Calculated properties

MnFe3 (#221) by PBEsol (remark: doubtful) => average volume per atom 10.0 Å3/atom
Al2BNP2 (#8) by PBEsol => crystal density 2.815 g/cc, mean nearest-neighbour distance 1.843 Å, unit-cell edge length a 11.19 Å, unit-cell parameter b 3.356 Å, c 4.861 Å, β (conventional cell) 114.6 deg